r2SCAN+rVV10 gives monoclinic CePb₂Tl₃Te₆ (C2/m) a volume of 35 Å³/atom.
DFT-r2SCAN predicts that CaIrGa3 (I4mm) has a resistivity times mean free path along worst axis of 13.6 ×10⁻¹⁶ Ω m².
r2SCAN+U gives monoclinic Ti₂NiCaO₆ (C2/c) an effective density of valence states at 300 K of 2.2e+20 per cm³, a distance to the next valence band of its spin of 0.13 eV and a distance to the valence top of the other spin of 0.41 eV.
DFT-r2SCAN gives tetragonal SnRh₄ZrMg₂ (P4/mmm) a calculated band gap of 0.0 eV.
DFT-r2SCAN predicts that tetragonal CuPt₅Rh₄ (P4/mmm) has an absorption of a small sphere in water (400 to 700 nm) of 9.4 μm²/μm³ and an absorption of a small sphere in water (700 to 1350 nm) of 1.8 μm²/μm³.
DFT-r2SCAN predicts that Mg2Pt2Zn (Immm) has a shear modulus of 45.3 GPa, a Young's modulus of 120 GPa, a Poisson ratio of 0.33, a density of 9.84 g/cm³, a hydrostatic bulk modulus of 108 GPa and a universal anisotropy index of 0.91.
DFT-r2SCAN predicts that Ti2Rh3Zn2 (C2/m) has a field gradient Vzz (Ti) of 2.86 ×10²¹ V/m², a field gradient's asymmetry (Ti) of 0.34, a quadrupole coupling size (Ti) of 17.1 MHz, a highest NQR line (Ti) of 3.62 MHz, a field gradient Vzz (Zn) of 4.00 ×10²¹ V/m² and a field gradient's asymmetry (Zn) of 0.84.
r2SCAN+rVV10 predicts that FrBCl4 (Pmn21) has an electron density of states mass of 0.45 m_e, an effective density of conduction states at 300 K of 7.6e+18 per cm³, a distance to the next conduction band of 0.69 eV, a hole mass of 4.9 m_e, a hole density of states mass of 6.8 m_e and an effective density of valence states at 300 K of 4.5e+20 per cm³.
DFT-r2SCAN gives monoclinic Ni₃Co₂ (C2/m) a formation energy of 0.1 eV/atom.
DFT-r2SCAN gives rhombohedral ZnAu₂CuSc₄ (R3̄m) a permittivity at 633 nm (ε1) of -1.1 and a permittivity at 633 nm (ε2) of 7.8.
r2SCAN+rVV10 predicts that triclinic C₅H₉CdClN₂S₃ (P1̄) has an electron mass within layers of 3.5 m_e, an electron density of states mass of 5.3 m_e, an effective density of conduction states at 300 K of 3e+20 per cm³, a distance to the next conduction band of 0.26 eV, a hole mass of 6.5 m_e and a hole mass within layers of 6.0 m_e.
DFT-r2SCAN gives Ca2MgAg3Ga4 (P-4m2) a states at the Fermi level per eV per atom of its element (Ca 3d) of 0.41, a states at the Fermi level per eV per atom of its element (Ag 4d) of 0.075, a states at the Fermi level per eV per atom of its element (Ga 4s) of 0.051 and a states at the Fermi level per eV per atom of its element (Ga 4p) of 0.71.